Computed values

formula  symmetry  system  functional  heat of solution of Fe on Ta's site [eV]  heat of solution of Fe on Ta's site at saturation [eV]  change of volume by one atom of Fe on Ta's site [Å³]
Ta11Al4  P2/m  dilute Fe solute  r2SCAN  -0.28  -0.10  -8.4
Ta<sub>2</sub>ZrN  P4/nmm, #129  isolated Fe solute atom  PBEsol  0.31  0.76  -7.4